Simulation summary

With DD-PBE0 on HSE06 geometries, we obtain for Zr_Ga in GaP (charge -1, spin 1, about Td symmetry, nucleus: P with 3 Ga at 2.33 to 2.34 Å and 1 Zr at 2.51 Å, 2.51 Å from the atom with the most spin, mean of 4 alike) (remark: a mean over unlike nuclei or directions; the isotropic part lacks core polarization) an isotropic ³¹P hyperfine coupling constant of -40.8 MHz and an anisotropic part of the ³¹P hyperfine tensor, (A∥ − a_iso)/2 of -0.93 MHz.